Simulation summary

gas-phase dissociative ionization e⁻ + CH2(SiMe3)2 → (CH3)2SiCH2Si(CH3)3⁺ (rearranged) + CH3 + 2 e⁻, parent molecule: bis(trimethylsilyl)methane by B2GP-PLYP-D3(BJ)//ωB97X-D3(BJ) (remark: not checked against measurements) -> thermochemical onset at 0 K 9.56 eV
gas-phase negative ion formation via e⁻ + IrF2Cl2 → IrF2Cl⁻ + Cl by ωB97M-V//ωB97X-D3(BJ) (remark: not checked against measurements; a ground state's spin is unsure) -> thermochemical onset at 0 K -0.79 eV
electron-impact dissociative attachment of NbOF3 gas forming NbF3 and O⁻ by ωB97M-V//ωB97X-D3(BJ) (remark: not checked against measurements; unsure, as CCSD(T) disagrees; a ground state's spin is unsure) -> thermochemical onset at 0 K 6.12 eV
gas-phase dissociative ionization e⁻ + Si(OH)(OEt)2 → Si(OH)(OEt) + OEt⁺ (rearranged) + 2 e⁻ by ωB97M-V//ωB97X-D3(BJ) (remark: not checked against measurements) -> thermochemical onset at 0 K 8.86 eV
gas-phase electron-impact dissociative ionization CH2FCHF + e⁻ → F⁺ + C2H3F + 2e⁻, parent molecule: 1,2-difluoroethyl radical by r2SCAN-D4//ωB97X-D3(BJ) (remark: not checked against measurements) -> thermochemical onset at 0 K 19.71 eV
gas-phase dissociative electron attachment e⁻ + TaCl4(NEt2) → TaCl4 + NEt2⁻ by B2GP-PLYP-D3(BJ)//ωB97X-D3(BJ) (remark: not checked against measurements) -> thermochemical onset at 0 K 2.89 eV
gas-phase dissociative electron attachment e⁻ + EtCOOH → CH3CH2CO⁻ + OH, parent molecule: propionic acid by B2GP-PLYP-D3(BJ)//ωB97X-D3(BJ) (remark: not checked against measurements) -> thermochemical onset at 0 K 4.28 eV
gas-phase ion-pair formation e⁻ + SiCl2(NCMe) → SiCl2⁻ + MeCN⁺ + e⁻, NCMe: acetonitrile by CCSD(T)//ωB97X-D3(BJ) (remark: not checked against measurements) -> thermochemical onset at 0 K 11.37 eV
gas-phase negative ion formation via e⁻ + OsS3 → OsS2⁻ + S by PBE0-D3(BJ)//ωB97X-D3(BJ) (remark: not checked against measurements; includes a large, rough spin-orbit shift) -> thermochemical onset at 0 K 2.00 eV
gas-phase dissociative electron attachment e⁻ + La(iPrCp)2 → La(iPrCp)⁻ + iPrCp by PBE0-D3(BJ)//ωB97X-D3(BJ) (remark: not checked against measurements) -> thermochemical onset at 0 K 3.57 eV
gas-phase electron-impact dissociative ionization GaHF2 + e⁻ → H⁺ + GaF2 + 2e⁻ by PBE0-D3(BJ)//ωB97X-D3(BJ) (remark: not checked against measurements) -> thermochemical onset at 0 K 16.88 eV
gas-phase dissociative electron attachment e⁻ + Si2H5(NiPr2) → SiH3SiH2NCH(CH3)2 + iPr⁻, parent molecule: (diisopropylamino)disilane by CCSD(T)//ωB97X-D3(BJ) (remark: not checked against measurements) -> thermochemical onset at 0 K 3.72 eV
gas-phase ion-pair formation e⁻ + PMe2(NHMe) → PMe2⁻ + NHMe⁺ (rearranged) + e⁻ by B2GP-PLYP-D3(BJ)//ωB97X-D3(BJ) (remark: not checked against measurements) -> thermochemical onset at 0 K 8.59 eV
electron-impact dissociative attachment of C2F5COF gas forming CF3CFCFO and F⁻, parent molecule: pentafluoropropionyl fluoride by B2GP-PLYP-D3(BJ)//ωB97X-D3(BJ) (remark: not checked against measurements) -> thermochemical onset at 0 K 1.17 eV
gas-phase electron-impact dissociative ionization WO2I + e⁻ → I⁺ + WO2 + 2e⁻ by ωB97M-V//ωB97X-D3(BJ) (remark: not checked against measurements; includes a large, rough spin-orbit shift; spin-contaminated) -> thermochemical onset at 0 K 13.66 eV
gas-phase electron-impact dissociative ionization AlH3(PH3) + e⁻ → H⁺ + AlH2(PH3) + 2e⁻ by PBE0-D3(BJ)//ωB97X-D3(BJ) (remark: not checked against measurements) -> thermochemical onset at 0 K 16.99 eV
gas-phase dissociative electron attachment e⁻ + As(tBu)Cl2 → AsCl2⁻ + tBu by B2GP-PLYP-D3(BJ)//ωB97X-D3(BJ) (remark: not checked against measurements; a ground state's spin is unsure) -> thermochemical onset at 0 K 0.79 eV
dissociative electron capture by gaseous InH2(OH2) to form atomic hydrogen and InH(OH2)⁻ (a loose cluster of fragments) by B2GP-PLYP-D3(BJ)//ωB97X-D3(BJ) (remark: not checked against measurements) -> thermochemical onset at 0 K 0.98 eV
e + SbH → Sb+ + H- + e (ion-pair production, gas phase) by CCSD(T)//ωB97X-D3(BJ) (remark: not checked against measurements; an atom's spin-orbit lowering may be too small) -> thermochemical onset at 0 K 10.40 eV
dissociative attachment (e + NbF → Nb⁻ + F, gas phase) by B2GP-PLYP-D3(BJ)//ωB97X-D3(BJ) (remark: not checked against measurements; an atom's spin-orbit lowering may be too small) -> thermochemical onset at 0 K 5.21 eV
gas-phase dissociative electron attachment e⁻ + GeMe2(OH)2 → GeMe(OH)2⁻ + CH3 by PBE0-D3(BJ)//ωB97X-D3(BJ) (remark: not checked against measurements) -> thermochemical onset at 0 K 1.59 eV
the gas-phase dissociative electron attachment e⁻ + CF3CH2CHF2 → CF3CH2CHF⁻ + F, parent molecule: 1,1,1,3,3-pentafluoropropane by B2GP-PLYP-D3(BJ)//ωB97X-D3(BJ) (remark: not checked against measurements) -> thermochemical onset at 0 K 4.32 eV
dissociative (e,2e) ionization of gas-phase SiH2(SH) to SH⁺ and neutral SiH2 by B2GP-PLYP-D3(BJ)//ωB97X-D3(BJ) (remark: not checked against measurements) -> thermochemical onset at 0 K 13.17 eV
gas-phase EI fragmentation CFBr3 + e⁻ → [CFBr2]⁺ + Br + 2e⁻ by PBE0-D3(BJ)//ωB97X-D3(BJ) -> thermochemical onset at 0 K 10.46 eV